Simulation summary

Q: What does ωB97X-D3(BJ) give for the transition state of the gas-phase protolysis Si(CH3)3(N(CH3)2) + PH3 → CH3N(CH3)Si(CH3)2PH2 + CH4 (singlet path)?
A: The Si-C distance (breaking bond) is 2.22 Å, the Si-C Mayer bond order (breaking bond) is 0.52, the H-P distance (breaking bond) is 1.94 Å, the H-P Mayer bond order (breaking bond) is 0.35, the Si-P distance (forming bond) is 2.78 Å and the Si-P Mayer bond order (forming bond) is 0.41.

Q: What does B3LYP-D4/C-PCM give for the first intermediate in the aqueous cleavage of the Si-C bond of SiF3-CH2CH2SiH3 (a cluster model of SiC or SiCO) by HF2⁻ (3 further explicit waters, etchant at 1 mol/L, associative path; at this point: adduct)?
A: The Si-C distance (bond to the leaving group) is 1.870 Å.